a collision-limit estimate on ωB97M-V//PBE0-D3(BJ) predicts that the gas-phase reaction Zn(SiCl3)Cl → ZnCl + SiCl3 (remark: not checked against measurements) has a common logarithm of an upper bound on the high-pressure-limit rate constant in s⁻¹ at 200 °C of -14.7, a common logarithm of an upper bound on the high-pressure-limit rate constant in s⁻¹ at 300 °C of -8.9 and a common logarithm of an upper bound on the high-pressure-limit rate constant in s⁻¹ at 400 °C of -4.8.
a collision-limit estimate on PBE0-D3(BJ) predicts that the gas-phase reaction YCp2(CF3) → YCp2 + CF3 (remark: not checked against measurements) has a common logarithm of an upper bound on the high-pressure-limit rate constant in s⁻¹ at 200 °C of -18.5, a common logarithm of an upper bound on the high-pressure-limit rate constant in s⁻¹ at 300 °C of -12.0 and a common logarithm of an upper bound on the high-pressure-limit rate constant in s⁻¹ at 400 °C of -7.4.
a collision-limit estimate on r2SCAN-D4//PBE0-D3(BJ) gives the gas-phase reaction SiHBr3 → SiBr3 + H (remark: not checked against measurements) a common logarithm of an upper bound on the high-pressure-limit rate constant in s⁻¹ at 200 °C of -21.4, a common logarithm of an upper bound on the high-pressure-limit rate constant in s⁻¹ at 300 °C of -14.7 and a common logarithm of an upper bound on the high-pressure-limit rate constant in s⁻¹ at 400 °C of -10.0.
a collision-limit estimate on ωB97M(2)//PBE0-D3(BJ) predicts that the gas-phase reaction Si(NH2)(OMe)3 → Si(NH2)(OMe)2 + OMe (remark: not checked against measurements) has a common logarithm of an upper bound on the high-pressure-limit rate constant in s⁻¹ at 200 °C of -37.6, a common logarithm of an upper bound on the high-pressure-limit rate constant in s⁻¹ at 300 °C of -27.7 and a common logarithm of an upper bound on the high-pressure-limit rate constant in s⁻¹ at 400 °C of -20.7.
a collision-limit estimate on r2SCAN-D4//PBE0-D3(BJ) gives the gas-phase reaction SiMe3(NMe2) → SiMe2(NMe2) + Me (remark: not checked against measurements) a common logarithm of an upper bound on the high-pressure-limit rate constant in s⁻¹ at 200 °C of -19.7, a common logarithm of an upper bound on the high-pressure-limit rate constant in s⁻¹ at 300 °C of -13.0 and a common logarithm of an upper bound on the high-pressure-limit rate constant in s⁻¹ at 400 °C of -8.3.
a collision-limit estimate on ωB97M-V//PBE0-D3(BJ) predicts that the gas-phase reaction ZrCl3(hfac) → ZrCl3 + hfac (hfac: hexafluoroacetylacetonato) (remark: not checked against measurements) has a common logarithm of an upper bound on the high-pressure-limit rate constant in s⁻¹ at 200 °C of -33.3, a common logarithm of an upper bound on the high-pressure-limit rate constant in s⁻¹ at 300 °C of -23.9 and a common logarithm of an upper bound on the high-pressure-limit rate constant in s⁻¹ at 400 °C of -17.3.
a collision-limit estimate on ωB97M-V//PBE0-D3(BJ) predicts that the gas-phase reaction ZnCl2(NHMe2) → ZnCl2 + HNMe2 (remark: not checked against measurements) has a common logarithm of an upper bound on the high-pressure-limit rate constant in s⁻¹ at 200 °C of 6.0, a common logarithm of an upper bound on the high-pressure-limit rate constant in s⁻¹ at 300 °C of 8.0 and a common logarithm of an upper bound on the high-pressure-limit rate constant in s⁻¹ at 400 °C of 9.3.
a collision-limit estimate on ωB97M-V//PBE0-D3(BJ) predicts that the gas-phase reaction SiCl3(hfac) → SiCl3 + hfac (hfac: hexafluoroacetylacetonato) (remark: not checked against measurements) has a common logarithm of an upper bound on the high-pressure-limit rate constant in s⁻¹ at 200 °C of -25.3, a common logarithm of an upper bound on the high-pressure-limit rate constant in s⁻¹ at 300 °C of -17.2 and a common logarithm of an upper bound on the high-pressure-limit rate constant in s⁻¹ at 400 °C of -11.5.